Simulation summary

| crystal | space group | system | theory | remark | result | experiment |
|---|---|---|---|---|---|---|
| LaZn3Al | I4mm, tetragonal | - | PET-OMat-S (machine-learned potential) | - | lowest zone-centre optic mode frequency (negative when imaginary) 60.35 cm^-1 | - |
| ZnIn2GeO6 | R3, rhombohedral | - | r2SCAN+D3(BJ) | without LO-TO splitting | highest Γ-point phonon frequency 671 cm^-1 | - |
| LiSrAs | P4/nmm, tetragonal | at the lattice parameters of LiSrP | GAM | without LO-TO splitting | highest Γ-point phonon frequency 413 cm^-1 | - |
| Rb3WO3F3 | R3, rhombohedral | - | PET-MAD-S 1.6 (machine-learned potential) | - | single-crystal elastic constant C44 12.38 GPa; Voigt-Reuss-Hill Poisson ratio ν_VRH 0.356; polycrystalline longitudinal sound velocity 3.268 km/s; transverse sound velocity v_t of the polycrystalline aggregate 1.543 km/s; Debye temperature derived from elastic moduli 193.9 K | - |
| ScMnRhPt | F-43m, cubic | - | MACE-MPA-0 (machine-learned potential) | - | enthalpy of formation -0.74 eV per atom | - |
| Sn3S2Te4 | P3m1 | - | rVV10 | - | lowest zone-centre optic mode frequency (negative when imaginary) -28.07 cm^-1 | - |
| Rh2O3(II)-type gallium(III) oxide | - | - | PBEsol | - | crystallographic density D_x 6.593 g/cc; average nearest-neighbor distance 1.942 Å; lattice parameter along the a axis 7.355 Å; b 5.013 Å; lattice parameter c 5.122 Å; average distance from Ga to its 6 nearest neighbors 2.011 Å | Ga2O3 (alpha, R-3c): density = 6.44 g/cm³ |
| ordered Rb0.5K0.5CaSb | P4mm, tetragonal | - | rSCAN | - | theoretical energy band gap 1.88 eV | - |
| Li2SrSnTe3Se | Cm, monoclinic | - | HSE06 | doubtful: it includes the strain energy of another functional's geometry | energy relative to the composition-weighted average of Li2SrSnSe4 and Li2SrSnTe4 in their I-42m forms 7.978 meV/atom | - |
| RhB2 | Pmmn, orthorhombic | - | PBEsol | - | lowest zone-centre optic mode frequency (negative when imaginary) 93.28 cm^-1 | - |
| HfTi2Ru3Al6 | Imm2 | - | PET-OMat-S (machine-learned potential) | - | average volume per atom 15.0 Å³ per atom | - |
| MgLuYAl | F-43m, cubic | - | r2SCAN | - | single-crystal elastic constant C44 68.22 GPa; Voigt-Reuss-Hill Poisson ratio ν_VRH 0.226; polycrystalline longitudinal sound velocity 4.561 km/s; transverse sound velocity v_t of the polycrystalline aggregate 2.713 km/s; Debye temperature derived from elastic moduli 310.2 K | - |
| Cu2ZnGeTe4 | I-4, tetragonal | (001) plane strained biaxially by -1.5% | PBEsol | - | theoretical energy band gap 0.00 eV | - |
| w-boron nitride | P6_3mc, hexagonal | +1.2% uniaxial strain parallel to [1-100] | GFN1-xTB (tight binding) | - | E_strained − E_unstrained 2.264 meV/atom; uniaxial stress (+ tensile, − compressive) 10.18 GPa | - |
| MnSc2S2Se2 | P1 | - | SevenNet-l3i5 (machine-learned potential) | - | lowest zone-centre optic mode frequency (negative when imaginary) 68.40 cm^-1 | - |
| CaLaNiCu | Amm2, orthorhombic | - | PET-OMAD-S (machine-learned potential) | doubtful: it relaxed to a cell whose proportions differ from the given one's by over 8% | lowest zone-centre optic mode frequency (negative when imaginary) 100.5 cm^-1 | - |